DFT results

formula, system, functional, remark, result
amorphous In-Ga-Zn oxide (In:Ga:Zn = 2:1:1), "O atom (bonded to 3 In and 1 Ga; 2.54 Å from the defect) at interstitial H (charge -1; as H on metal; nearest metals Ga at 1.6 Å, In at 2.1 Å, Ga at 2.9 Å, Ga at 3.3 Å and Ga at 3.7 Å)", r²SCAN, "not checked against measurements; a learned potential made the glass; usually not the lowest form at this charge; includes a lasting rearrangement of the glass; without the cell's charged background, about 0.2 eV higher per unit of positive charge; with the core hole its sign may differ", "O 1s binding energy shift in the initial-state approximation, relative to the O mean in the pristine film -0.27 eV; initial-state O 1s core-level shift (CLS) from the same atom's binding energy in the pristine structure -0.08 eV"
amorphous indium gallium zinc oxide with an atomic ratio of In:Ga:Zn = 4:2:3, "O atom (bonded to 2 In and 2 Zn; 3.04 Å from the defect) at an O vacancy holding two H (charge 0; as two H on metals; the missing O was bonded to 2 In and 2 Ga; nearest metals Ga at 1.7 Å, Ga at 2.2 Å, In at 2.4 Å, In at 2.4 Å and Zn at 3.6 Å)", LAK on r²SCAN geometries, such values missed their lab check; a learned potential made the glass, ¹⁷O quadrupole coupling constant (C_Q) -1.66 MHz
Cl occupying the oxygen site in a-InGaZnO4 cooled from the melt at 270 K/ps, "charge +1, as a chloride ion, with Cl bonded to Zn at 2.22 Å, Zn at 2.34 Å, In at 2.83 Å", r²SCAN, a learned potential made the glass, harmonic frequency of the defect's highest localized mode with the host clamped 301 cm⁻¹; Bader effective charge of that Cl -0.62 e
gas-phase dissociative ionization e⁻ + c-C3H6 → C3H5⁺ (SMILES [CH]1CC1) (rearranged) + H + 2 e⁻, parent molecule: cyclopropane, PBE0-D3(BJ)//ωB97X-D3(BJ), -, minimum energy thermochemically required for the reaction at 0 K 11.49 eV